Simulation summary

Calculations on Hf$_2$VSSe$_5$ (P3m1) with sX-LDA yield a calculated band gap of 0.00 eV.
With r2SCAN+D3(BJ), we obtain for C4H6Cl10Ge4 (P-1) (+0.5% uniaxial strain along [010]) an energy relative to the unstrained cell of -0.032 meV/atom and a uniaxial stress, positive in tension of -0.009 GPa.
Calculations on CdSiCl$_6$ (R$\bar{3}$) with HSE06 yield a volume of 22.7 Å³/atom.
With HSE06, we obtain for HgLi$_2$AcBi$_2$ (P$\bar{3}$m1) (remark: doubtful: it includes the strain energy of another functional's geometry) a formation energy of -0.67 eV/atom.